compound  case  theory  remark  thermochemical threshold energy at 0 K [eV]
gas-phase dissociative ionization e⁻ + MoOCl(NEtMe) → MoOCl⁺ + NEtMe + 2 e⁻  -  B2GP-PLYP-D3(BJ)//ωB97X-D3(BJ)  not checked against measurements; a ground state's spin is unsure  11.72
gas-phase reaction e + Al(CF₃)Cl → Al(CF₃) + Cl⁺ + 2e  -  ωB97M-V//ωB97X-D3(BJ)  not checked against measurements  16.26
polar dissociation of an isolated SeCl(NH₂) molecule to SeCl⁺ and NH₂⁻ by electron impact  -  ωB97M-V//ωB97X-D3(BJ)  not checked against measurements  11.24
gas-phase ion-pair formation e⁻ + AlF3(SMe2) → AlF2(SMe2)⁺ + F⁻ + e⁻  -  B2GP-PLYP-D3(BJ)//ωB97X-D3(BJ)  not checked against measurements  9.72
gas-phase ion-pair formation e⁻ + CH2Ph → Ph⁺ + CH2⁻ + e⁻  parent molecule: benzyl radical  ωB97M-V//ωB97X-D3(BJ)  not checked against measurements  12.73
gas-phase dissociative ionization e⁻ + ZrCpH2 → ZrH2⁺ + Cp + 2 e⁻  -  CCSD(T)//ωB97X-D3(BJ)  not checked against measurements  11.83
gas-phase ion-pair formation e⁻ + Si(NMe2)3(OMe) → Si(NMe2)2(OMe)⁺ + NMe2⁻ + e⁻  -  B2GP-PLYP-D3(BJ)//ωB97X-D3(BJ)  not checked against measurements  9.01
gas-phase negative ion formation via e⁻ + OsO₃F → OsO₃⁻ + F  -  r²SCAN-D4//ωB97X-D3(BJ)  not checked against measurements  0.73
the gas-phase dissociative electron attachment e⁻ + HfCl(OH)2 → Hf(OH)2 + Cl⁻  -  B2GP-PLYP-D3(BJ)//ωB97X-D3(BJ)  not checked against measurements  1.61
gas-phase DEA channel AlH₂(CH=CH2) + e⁻ → C₂H₃⁻ + AlH₂  -  ωB97M-V//ωB97X-D3(BJ)  not checked against measurements  3.27
the gas-phase dissociative electron attachment e⁻ + ReO(OH) → Re(OH)⁻ + O  -  PBE0-D3(BJ)//ωB97X-D3(BJ)  not checked against measurements  5.93
gas-phase DEA pathway of AlCl₃(C₂H₄) with AlCl₃⁻ as the ionic fragment and C₂H₄ as the neutral fragment  -  CCSD(T)//ωB97X-D3(BJ)  not checked against measurements  -0.82
gas-phase reaction e + SnH₂(CO) → SnH₂⁺ + CO + 2e (dissociative ionization, cation as a weakly bound fragment complex)  -  PBE0-D3(BJ)//ωB97X-D3(BJ)  not checked against measurements  8.29
the gas-phase dissociative electron attachment e⁻ + tBu-dad → (CH3)3CNCH⁻ + (CH3)3CNCH  parent molecule: 1,4-di-tert-butyl-1,4-diazabutadiene  r²SCAN-D4//ωB97X-D3(BJ)  not checked against measurements  3.19
dissociative electron attachment to gas-phase ZrF₃(NH₂) yielding F⁻ and ZrF₂(NH₂)  -  CCSD(T)//ωB97X-D3(BJ)  not checked against measurements  3.35
gas-phase DEA pathway of HfF₂(NH₃) with HfF₂⁻ as the ionic fragment and NH₃ as the neutral fragment  -  PBE0-D3(BJ)//ωB97X-D3(BJ)  not checked against measurements; the spin-orbit correction may lower a closed shell slightly too much  0.02
dissociative electron attachment to gas-phase CF₃NO yielding F⁻ and CF₂NO  parent molecule: trifluoronitrosomethane  ωB97M-V//ωB97X-D3(BJ)  not checked against measurements  0.95
gas-phase dissociative electron attachment e⁻ + MoEtCl → MoCl + C2H5⁻  -  B2GP-PLYP-D3(BJ)//ωB97X-D3(BJ)  not checked against measurements  2.87
electron-impact ion-pair formation from gas-phase SiF₂I₂ giving SiFI₂⁺ and F⁻  -  CCSD(T)//ωB97X-D3(BJ)  not checked against measurements  10.66
the gas-phase ion-pair formation e⁻ + Pt(MeCp)Me → Pt(MeCp)⁺ + CH3⁻ + e⁻  -  B2GP-PLYP-D3(BJ)//ωB97X-D3(BJ)  not checked against measurements; a ground state's spin is unsure  9.64
electron ionization of gaseous WCl₂(NH₂) with neutral loss of WCl₂ to leave NH₂⁺ and 2 free electrons  -  CCSD(T)//ωB97X-D3(BJ)  not checked against measurements; a ground state's spin is unsure  15.36
gas-phase dissociative electron attachment e⁻ + TiMe3 → TiMe2 + CH3⁻  -  B2GP-PLYP-D3(BJ)//ωB97X-D3(BJ)  not checked against measurements  2.75
the gas-phase dissociative ionization e⁻ + CF3CHO → CF2CHO + F⁺ + 2 e⁻  parent molecule: trifluoroacetaldehyde  CCSD(T)//ωB97X-D3(BJ)  -  22.25
gas-phase dissociative ionization e⁻ + Nb(NtBu)F3 → NbF3⁺ + NtBu + 2 e⁻  -  B2GP-PLYP-D3(BJ)//ωB97X-D3(BJ)  not checked against measurements  14.31
the gas-phase dissociative electron attachment e⁻ + GeEtCl → GeEt + Cl⁻  -  B2GP-PLYP-D3(BJ)//ωB97X-D3(BJ)  not checked against measurements  0.63
gas-phase dissociative ionization e⁻ + TaCl2(OMe) → TaCl(OMe)⁺ + Cl + 2 e⁻  -  B2GP-PLYP-D3(BJ)//ωB97X-D3(BJ)  not checked against measurements  11.88
gas-phase negative ion formation via e⁻ + TiF₂Cl → TiFCl⁻ + F  -  r²SCAN-D4//ωB97X-D3(BJ)  not checked against measurements; a ground state's spin is unsure  5.38
gas-phase dissociative ionization e⁻ + Si(OMe)3(O2CH) → Si(OMe)3 + O2CH⁺ (rearranged) + 2 e⁻  -  B2GP-PLYP-D3(BJ)//ωB97X-D3(BJ)  not checked against measurements  12.98
gas-phase dissociative ionization e⁻ + SnH3(NEt2) → SnH2(NEt2)⁺ + H + 2 e⁻  -  ωB97M-V//ωB97X-D3(BJ)  not checked against measurements  9.51
the gas-phase dissociative electron attachment e⁻ + TeMe(CF3) → TeMe + CF3⁻  -  ωB97M-V//ωB97X-D3(BJ)  not checked against measurements  0.43
gas-phase dissociative electron attachment e⁻ + ZrMeCl3 → ZrCl3 + CH3⁻  -  B2GP-PLYP-D3(BJ)//ωB97X-D3(BJ)  not checked against measurements  3.04
electron-impact ion-pair formation from gas-phase AsClBr₂ giving AsClBr⁺ and Br⁻  -  r²SCAN-D4//ωB97X-D3(BJ)  not checked against measurements  7.81